Simulation summary

Task: estimate the r²SCAN result for a Ga_Al center in La-Pt-Al compound La2PtAl [R3m, no. 160] (1 out of 8).
Answer: density of states within about 0.4 eV of the Fermi energy 0.717 states/eV per atom

Task: estimate the DFT-LDA result for the strontium aluminum tin silicide Sr18Al17SnSi36 [R3m, no. 160].
Answer: density of states within about 0.4 eV of the Fermi energy 0.221 states/eV per atom